Computed values

HfTiBr6 (space group Fm-3m) by r2SCAN (remark: not the ground state) -> E_form -1.47 eV per atom
CdCu2O3 (space group Cmmm) by RPA@r2SCAN (remark: doubtful: it includes the strain energy of another functional's geometry) -> E_form -0.74 eV per atom
Ba2Ga2O5 (space group Imma) by LDA (remark: doubtful: it includes the strain energy of another functional's geometry) -> E_form -2.51 eV per atom
La5YSe4 (space group I4/m) by vdW-DF-C09 (remark: doubtful: it includes the strain energy of another functional's geometry) -> E_form -1.35 eV per atom
TiTa2VC3 (space group R3m) by AM05 (remark: doubtful: it includes the strain energy of another functional's geometry) -> E_form -0.62 eV per atom
TiAu4 (space group I4/m) by HSE06 -> E_form -0.27 eV per atom
Mn4Fe2Pd2CoNi3 (space group I4mm) by SevenNet-l3i5 (machine-learned potential) -> E_form -0.06 eV per atom
Mn2Ir4GaAl (space group P4/mmm) by HSE06 -> E_form -0.69 eV per atom
RhCo7 (space group Fm-3m) by PBEsol -> E_form 0.05 eV per atom
Pt3Ni3Ge4 (space group Cm) by AM05 (remark: doubtful: it includes the strain energy of another functional's geometry) -> E_form -0.40 eV per atom
Lu9Al3SO2 (space group P-3m1) by HSE06 -> E_form -1.10 eV per atom
Ir5Co7 (space group P3m1) by MACE-MPA-0 (machine-learned potential) (remark: not the ground state) -> E_form 0.04 eV per atom